Simulation summary

Task: estimate the r²SCAN+rVV10 result for an adsorbed Ta monomer on Au(111) stretched biaxially by 3% (remark: this method missed its lab check on metal adatoms; a lower site may have been missed; the adatom is metastable, as it's lower once it enters or rearranges the surface).
Answer: adsorption energy from the free atom (negative if bound) -4.918 eV

Q: What does RPBE give for a single Mn adatom on Cu(110) under 1.5% of biaxial tension (remark: the same calculation in r2SCAN+rVV10 missed its lab check on metal adatoms)?
A: The adsorption energy from the free atom (negative if bound) is -2.480 eV.

Task: estimate the HSE06+D3(BJ)//r²SCAN+rVV10 result for an isolated Pt atom on 2×1-reconstructed Si(100) with each dimer atom capped by one Cl (remark: the same calculation in r2SCAN+rVV10 missed its lab check on metal adatoms; the adatom is metastable, as it's lower once it enters or rearranges the surface).
Answer: adsorption energy from the free atom (negative if bound) -4.671 eV

Task: estimate the DFT-PBEsol result for an isolated Co adatom on graphene under 1.5% biaxial tensile strain (remark: the same calculation in r2SCAN+rVV10 missed its lab check on metal adatoms; functionals disagree on its spin).
Answer: adsorption energy from the free atom (negative if bound) -1.954 eV

Q: What does r²SCAN+rVV10 give for a single Ag adatom on monolayer WSe2 under 3% of biaxial tension (remark: this method missed its lab check on metal adatoms)?
A: The adsorption energy from the free atom (negative if bound) is -0.734 eV.

Task: estimate the DFT-PBEsol result for an individual Mo adatom on Ru(0001) in the presence of 0.25 ML of coadsorbed I (remark: the same calculation in r2SCAN+rVV10 missed its lab check on metal adatoms; the added element's arrangement is assumed).
Answer: adsorption energy from the free atom (negative if bound) -5.735 eV

Q: What does r²SCAN+rVV10 give for a titanium adatom on niobium (100) (remark: this method missed its lab check on metal adatoms; functionals disagree on its spin)?
A: The adsorption energy from the free atom (negative if bound) is -4.577 eV.

Q: What does r²SCAN+rVV10 give for a single Cr atom adsorbed on clean NiAl(110) (remark: this method missed its lab check on metal adatoms)?
A: The adsorption energy from the free atom (negative if bound) is -2.580 eV.

Q: What does DFT-PBEsol give for a single Pt adatom on Ir(111) under 3% of biaxial tension (remark: the same calculation in r2SCAN+rVV10 missed its lab check on metal adatoms)?
A: The adsorption energy from the free atom (negative if bound) is -5.605 eV.

Q: What does r²SCAN+rVV10 give for a silicon adatom on molybdenum (211) (remark: not checked against measurements; the slab's magnetism may be an artefact)?
A: The adsorption energy from the free atom (negative if bound) is -6.357 eV.

Task: estimate the RPBE result for a single B adatom on Os(0001) (remark: not checked against measurements).
Answer: adsorption energy from the free atom (negative if bound) -6.109 eV

Task: estimate the rev-vdW-DF2 result for a single Au adatom on bare CoSi2(111), ending in a Si-Co-Si trilayer (remark: the same calculation in r2SCAN+rVV10 missed its lab check on metal adatoms).
Answer: adsorption energy from the free atom (negative if bound) -3.611 eV

Q: What does rev-vdW-DF2 give for Nb/β-Mo2N(001) (single adatom, clean surface) (remark: the same calculation in r2SCAN+rVV10 missed its lab check on metal adatoms; the adatom is metastable, as it's lower once it enters or rearranges the surface)?
A: The adsorption energy from the free atom (negative if bound) is -5.775 eV.

Q: What does r²SCAN+rVV10 give for a single Co adatom on Al(111) with Sn in a quarter of its top layer (remark: this method missed its lab check on metal adatoms; the adatom is metastable, as it's lower once it enters or rearranges the surface; functionals disagree on its spin; the added element's arrangement is assumed)?
A: The adsorption energy from the free atom (negative if bound) is -3.723 eV.

Task: estimate the RPBE result for a single Pd adatom on TiN(111), with a full layer of NH in the places of the next N (remark: the same calculation in r2SCAN+rVV10 missed its lab check on metal adatoms; an idealized termination).
Answer: adsorption energy from the free atom (negative if bound) -0.524 eV

Task: estimate the DFT-PBEsol result for a rhenium adatom on rhodium (110) (remark: the same calculation in r2SCAN+rVV10 missed its lab check on metal adatoms; the adatom is metastable, as it's lower once it enters or rearranges the surface).
Answer: adsorption energy from the free atom (negative if bound) -7.303 eV

Task: estimate the DFT-PBEsol result for an isolated Co atom adsorbed on Ta(110) covered by two pseudomorphic W overlayers (remark: the same calculation in r2SCAN+rVV10 missed its lab check on metal adatoms; the added element's arrangement is assumed).
Answer: adsorption energy from the free atom (negative if bound) -5.310 eV

Task: estimate the DFT-PBEsol result for an iron adatom on zirconium (0001) (remark: the same calculation in r2SCAN+rVV10 missed its lab check on metal adatoms; the adatom is metastable, as it's lower once it enters or rearranges the surface; functionals disagree on its spin).
Answer: adsorption energy from the free atom (negative if bound) -4.913 eV

Task: estimate the DFT-PBEsol result for a lead adatom on titanium (0001) (remark: the same calculation in r2SCAN+rVV10 missed its lab check on metal adatoms; the program warned about an electronic state).
Answer: adsorption energy from the free atom (negative if bound) -4.296 eV

Task: estimate the RPBE result for a hydrogen adatom on tungsten (100) (remark: not checked against measurements).
Answer: adsorption energy from the free atom (negative if bound) -3.090 eV

Q: What does r²SCAN+rVV10 give for an isolated Y adatom on clean anatase TiO2(101) (remark: this method missed its lab check on metal adatoms; a lower site may have been missed; the adatom is metastable, as it's lower once it enters or rearranges the surface)?
A: The adsorption energy from the free atom (negative if bound) is -6.175 eV.

Q: What does r²SCAN+rVV10 give for the Sn adatom on single-layer 1T-ZrS2 (remark: this method missed its lab check on metal adatoms; may depend on the cell and k-mesh)?
A: The adsorption energy from the free atom (negative if bound) is -2.491 eV.

Q: What does r²SCAN+rVV10 give for a single Bi atom adsorbed on clean MgO(100) (remark: this method missed its lab check on metal adatoms)?
A: The adsorption energy from the free atom (negative if bound) is -0.406 eV.

Task: estimate the DFT-PBEsol result for a single rhenium atom supported on bare α-Al2O3(0001) (remark: the same calculation in r2SCAN+rVV10 missed its lab check on metal adatoms).
Answer: adsorption energy from the free atom (negative if bound) -1.494 eV